DFT results

Task: estimate the evGW0@PBEsol result for MgCdZnO3 (space group R3m).
Answer: computed VBM–CBM gap 1.87 eV

Task: estimate the PET-MAD-S 1.6 (machine-learned potential) result for SiSn2Ti6 (space group P-62m).
Answer: compression modulus 110 GPa

Task: estimate the hybrid DFT (HSE06) result for chalcopyrite silver indium selenide.
Answer: frequency of the lowest Γ-point optical mode (negative values denote imaginary frequencies) 30.83 1/cm

Q: What does DFT (r2SCAN) give for AuHfInZn (space group F-43m) (remark: doubtful: two programs disagree under PBEsol)?
A: The λ_ep is 0.634.

Task: estimate the DFT (PBEsol) result for Cl3Mg3P (space group Pm).
Answer: ε_s 6.1

Task: estimate the PBEsol+DMFT result for AlMo2 (space group I4/mmm).
Answer: maximum dynamically screened moment of a d shell in the paramagnetic state 0.141 μB, largest equal-time local magnetic moment of any d shell 1.750 μB and mass enhancement factor 1.136

Q: What does DFT (PBEsol) give for BeCd5Se2Te4 (space group P3m1)?
A: The volume per atom is 30.0 A^3/atom.

Q: What does hybrid DFT (HSE06) give for Ba3In2As4 (space group C2/c)?
A: The computed VBM–CBM gap is 1.37 eV.